Compound & Case & Method & Remark & Result \\
\hline
adsorbate-free Al(111) surface & ordered monolayer of the phosphonic acid C6H6F9O3P (R-PO(OH)2 → RPO3H* + ½ H2, R = 1H,1H,2H,2H-perfluorohexyl), Γ = 2.42 molecules nm⁻², 1/cell & optB88-vdW on rev-vdW-DF2 geometries & this kind of calculation missed its lab check; such changes were mostly too negative; noisy by about 0.05 eV; a thicker slab binds a little more weakly & Φ$_{coated}$ − Φ$_{uncoated}$ -0.67 eV \\
clean, 2×1-reconstructed (001) face of silicon & band of the Ge-Si stretch of SiH bonded to two Cl and Ge (one mode per cell) at the reacting site after the step SiH2Cl2(g) → SiHCl2* + H* (at the two atoms of one dimer (bare Ge and bare Ge)), slab model with a cell area of 2.4 nm² & r²SCAN+rVV10 & not checked against measurements; the product may have lower forms & IR intensity per cell with the field normal to the surface 0.1 km/mol \\